Calculated properties

* indium at the asymmetric Σ9 (111)/(1̄1̄5)[11̄0] tilt boundary in face-centered cubic copper, Γ = 1/1.00 atoms/nm²: DFT (PBEsol) (remark: the same calculation in r2SCAN missed its lab check) segregation energy at the most stable site, relative to a substitutional site in bulk Cu (negative = favorable segregation) -0.65 eV
* tungstenite (tungsten(IV) sulfide) (No. 194), Ba incorporated on the W sublattice (BaW): DD-RSH-CAM (remark: not converged with the cell's size; unreliable, as a larger cell changes the relaxation energy greatly) relaxation energy for hole capture in charge state -2 0.08 eV
* α-aluminum(III) oxide, complex of Ca incorporated on the Al sublattice and Si incorporated on the Al sublattice (CaAl–SiAl), charge -2, atom: O with 1 Si at 1.67 Å, 2 Al at 1.83 to 2.02 Å and 1 Ca at 2.13 Å, 1.7 Å from the defect: HSE06 ΔSCF on r²SCAN geometries (remark: such values missed their lab check) EB(O 1s) − EB(O 1s, perfect crystal) -0.65 eV
* the gas-phase dissociative electron attachment e⁻ + MoF2Cl4 → MoF2Cl3 + Cl⁻: CCSD(T)//ωB97X-D3(BJ) (remark: not checked against measurements; some of this molecule's thresholds have a large triples correction) minimum energy thermochemically required for the reaction at 0 K -2.06 eV